Computed values

Br2PoRa2 (P-3m1) / r2SCAN+rVV10 / energy spacing of the two uppermost valence bands 0.00 eV
BrLaO (P4/nmm) / r2SCAN / energy spacing of the two uppermost valence bands 0.00 eV
AlB2O6Tl (R-3) / r2SCAN / energy spacing of the two uppermost valence bands 0.14 eV
HfIn2O8Te (Cmmm) / r2SCAN / energy spacing of the two uppermost valence bands 0.06 eV
Sr2WO5 (C2/c) / r2SCAN / energy spacing of the two uppermost valence bands 0.03 eV
C6H18Cl2N2O2 (P-1) / r2SCAN+rVV10 / energy spacing of the two uppermost valence bands 0.08 eV
Mg3Nb2O8 (Cmce) / r2SCAN / energy spacing of the two uppermost valence bands 0.00 eV
BaCdHSb (P4/nmm) / r2SCAN+rVV10 / energy spacing of the two uppermost valence bands 0.14 eV